Computed values

## HfVSe4 (P2/m, monoclinic), (100)-plane biaxial strain: +1.5%, cell clamped out of plane
PBEsol results
remark: doubtful: the average over energy may be far from the value at the Fermi level itself, and can even change the other way
average DOS within approximately ±0.2 eV of the Fermi level: 0.488 states/eV per atom
spin polarisation of the electronic states near the Fermi level: 75.50 %

## tantalum dioxychloride (P4/mmm, tetragonal)
WC results
calculated Eg^dir: 2.131 eV

## SnSi2Ge3 (P3m1, trigonal), [0001] axis strained uniaxially by +1%
LDA results
average volume per atom: 23.1 Å³/atom

## In3V2As3 (R32)
LDA results
remark: doubtful: it includes the strain energy of another functional's geometry
formation energy: 0.19 eV/atom

## In2AlAsSb2 (P3m1, trigonal), at 4 gigapascals
PBEsol results
a: 4.331 angstrom
c-axis lattice parameter: 10.56 angstrom
density: 5.565 g cm⁻³
⟨dNN⟩: 2.584 angstrom
shortest As–X distance (X in the first shell): 2.413 angstrom
distance from As to its farthest first-shell neighbor: 2.619 angstrom

## L12 Fe3Ga (Pm-3m), +3% uniaxial strain along [001]
PBEsol results
density: 8.378 g cm⁻³
⟨dNN⟩: 2.517 angstrom
shortest Ga–X distance (X in the first shell): 2.517 angstrom
distance from Ga to its farthest first-shell neighbor: 2.571 angstrom
average Poisson strain: -1.206 %

## Mo2SSe2Te (P3m1, trigonal), [0001] axis strained uniaxially by -0.75%
TASK results
calculated Eg^dir: 0.809 eV

## ZrTiO4 (I-4m2), +1% biaxial strain in the (001) plane
r2SCAN results
average volume per atom: 13.0 Å³/atom